First-principles data

IrKSe2(11-20) slab (space group R-3m, no. 166), t_film = 5.8 Å by r²SCAN → theoretical band gap 0.0 eV
Ag2Au2Pd4Pt (space group Immm, no. 71) by EAM (force field) → transverse speed of sound in a polycrystal 1.690 km/s, elastic Debye temperature 227.3 K